compound & symmetry & theory & result \\
\hline
Ta$_{5}$Nb & No. 65 & DFT (r2SCAN) & electronic density of states N(E$_{F}$) with SO coupling 1.29 per eV per atom; cohesive energy including spin-orbit coupling 7.32 eV per atom \\
Ca5MgAu6 & Immm & DFT (r2SCAN) & electronic density of states N(E$_{F}$) with SO coupling 0.55 per eV per atom \\
HfPt$_{6}$Sn & No. 123 & DFT (r2SCAN) & electronic density of states N(E$_{F}$) with SO coupling 0.22 per eV per atom \\
CaMo6Te6 & P-6 & r2SCAN+rVV10 & electronic density of states N(E$_{F}$) with SO coupling 0.15 per eV per atom \\
Y$_{3}$Bi$_{2}$S & No. 164 & r2SCAN+rVV10 & electronic density of states N(E$_{F}$) with SO coupling 0.32 per eV per atom \\
WMoB & No. 69 & DFT (r2SCAN) & electronic density of states N(E$_{F}$) with SO coupling 0.59 per eV per atom \\
Ca2Pt2Zn3 & C2/m & DFT (r2SCAN) & electronic density of states N(E$_{F}$) with SO coupling 0.46 per eV per atom; cohesive energy including spin-orbit coupling 3.41 eV per atom \\
YGaTe$_{2}$ & No. 166 & r2SCAN+rVV10 & electronic density of states N(E$_{F}$) with SO coupling 0.017 per eV per atom \\
Y$_{2}$ScPt$_{3}$Si$_{4}$ & No. 115 & DFT (r2SCAN) & electronic density of states N(E$_{F}$) with SO coupling 0.33 per eV per atom; cohesive energy including spin-orbit coupling 5.72 eV per atom \\
Sr$_{2}$TaPt$_{7}$P$_{3}$ & No. 119 & DFT (r2SCAN) & electronic density of states N(E$_{F}$) with SO coupling 0.47 per eV per atom \\
Hf$_{2}$Ga$_{3}$ & No. 83 & DFT (r2SCAN) & electronic density of states N(E$_{F}$) with SO coupling 0.46 per eV per atom \\
ZrTa$_{14}$W & No. 65 & DFT (r2SCAN) & electronic density of states N(E$_{F}$) with SO coupling 1.29 per eV per atom; cohesive energy including spin-orbit coupling 7.37 eV per atom \\
Pt$_{3}$BiSbSe$_{2}$ & No. 12 & DFT (r2SCAN) & electronic density of states N(E$_{F}$) with SO coupling 0.31 per eV per atom \\
CeNiSn & P63/mmc & DFT (r2SCAN) & electronic density of states N(E$_{F}$) with SO coupling 1.19 per eV per atom \\
MnAuSb$_{2}$ & No. 6 & DFT (r2SCAN) & electronic density of states N(E$_{F}$) with SO coupling 0.42 per eV per atom \\
Ag3ThBr2Cl6 & C2/m & r2SCAN+rVV10 & electronic density of states N(E$_{F}$) with SO coupling 0.55 per eV per atom \\
Y$_{6}$PtAs$_{2}$S$_{3}$ & No. 12 & DFT (r2SCAN) & electronic density of states N(E$_{F}$) with SO coupling 0.52 per eV per atom \\
NbMoIr$_{2}$ & No. 123 & DFT (r2SCAN) & electronic density of states N(E$_{F}$) with SO coupling 0.74 per eV per atom \\
CaBi$_{2}$IrO$_{8}$ & No. 65 & DFT (r2SCAN) & electronic density of states N(E$_{F}$) with SO coupling 0.11 per eV per atom \\
BaPt$_{4}$Zn$_{6}$ & No. 187 & DFT (r2SCAN) & electronic density of states N(E$_{F}$) with SO coupling 0.36 per eV per atom \\
Pd2NiSn & P4/mmm & DFT (r2SCAN) & electronic density of states N(E$_{F}$) with SO coupling 0.34 per eV per atom \\
La$_{3}$IrAu & No. 62 & DFT (r2SCAN) & electronic density of states N(E$_{F}$) with SO coupling 0.98 per eV per atom \\
Hg$_{2}$TaV$_{2}$S$_{6}$ & No. 2 & r2SCAN+rVV10 & electronic density of states N(E$_{F}$) with SO coupling 0.32 per eV per atom \\
Sr$_{2}$Ca$_{5}$Sn$_{3}$N$_{2}$ & No. 65 & DFT (r2SCAN) & electronic density of states N(E$_{F}$) with SO coupling 0.15 per eV per atom \\